DFT results

Q: What does PET-OMAD-S (machine-learned potential) give for Al₂In₃NP₄ [R3m]?
A: The formation energy is -0.28 eV/atom.

Q: What does GGA-PBE give for CsCl-type CoFe?
A: The total magnetic moment per atom is 2.30 μB per atom.
When it is measured, the saturation moment per atom is 2.35 μB (CuZn type, 0 K, ordered state).

Task: estimate the HSE06@PBE result for Cd₄S₃Se [P3m1] (at a pressure of 3 GPa).
Answer: calculated band gap 1.74 eV

Task: estimate the GGA-PBEsol result for Ga₂InYO₆ [P-3m1].
Answer: formation energy -2.30 eV/atom

Q: What does PET-OMAD-S (machine-learned potential) give for hexagonal diamond Si [P63/mmc]?
A: The elastic stiffness coefficient c44 is 41.03 GPa.

Task: estimate the mBJ result for cubic perovskite MnCaO₃ (at a pressure of 2.5 GPa).
Answer: total magnetic moment per atom 0.00 μB per atom

Q: What does GGA-PBE give for TaSi₇C₈ [R3m] (+0.8% axial strain in the [0001] direction) (remark: doubtful: the average over energy may be far from the value at the Fermi level itself, and can even change the other way)?
A: The average DOS within approximately ±0.4 eV of the Fermi level is 0.145 states/eV per atom.

Task: estimate the r²SCAN result for BaGeCO [R3m] (remark: doubtful: it includes the strain energy of another functional's geometry).
Answer: formation energy 0.31 eV/atom

Task: estimate the r²SCAN result for CoNi2Cu2 [R3m].
Answer: average DOS within approximately ±0.2 eV of the Fermi level 0.797 states/eV per atom, electron spin polarization in an energy window around EF -60.12 % and largest on-site spin moment 1.968 μB

Q: What does r²SCAN give for TaLaO₄ [Pmn2₁]?
A: The effective mass of electrons is 0.76 m₀.

Q: What does GGA-PBEsol give for AlTl [Cmmm]?
A: The calculated band gap is 0.00 eV.

Q: What does GGA-PBEsol give for LiNbO3-type TaLiO₃ (remark: without LO-TO splitting)?
A: The highest phonon wavenumber at q = 0 (without LO–TO splitting) is 906 cm-1.

Task: estimate the HSE06@PBE result for defect chalcopyrite Ga₂ZnSe₄.
Answer: calculated lowest direct band-gap energy E_dir 2.395 eV
Experimentally, it has a band gap of 2.2 eV (defect chalcopyrite, 298 K, approximate).

Q: What does r²SCAN+D3(BJ) give for MoSnO₅ [Amm2] (at a pressure of 15 GPa)?
A: The cell volume per atom is 12.9 Å3/atom.

Q: What does HSE06@PBE give for MoW₃O₁₂ [P4/mmm] ((110) biaxial strain, ε = -2%)?
A: The calculated lowest direct band-gap energy E_dir is 1.828 eV.

Q: What does rigid-ion Morse (force field) give for GeSi₃O₈ [P2/m] ((010) biaxial strain, ε = +2%)?
A: The cell volume per atom is 8.8 Å3/atom.